Simulation summary

## In₂Ga₂AsP₃ (Pm)
PBE+D3 results
excess enthalpy over a mechanical mixture of Pmc21 InGaP₂ and Pmc21 InGaAs₂: 1.471 meV per atom

## GeSi₁₁ (P3m1), neutral silicon vacancy defect (site 9 of 11), 36-atom cell, Si-rich
DFT (PBE) results
defect formation enthalpy ΔH_f: 3.46 eV

## Sb3AsO6 (P21)
PBE+D3(BJ) results
remark: doubtful
lattice parameter a: 4.387 Å

## MoCrAl (I4mm), (110) face, 10.8 Å film
DFT (PBEsol) results
remark: doubtful
mean nearest-neighbour (NN) spacing: 2.470 Å
film thickness (nucleus to nucleus): 9.007 Å
minimum distance between any two atoms: 2.365 Å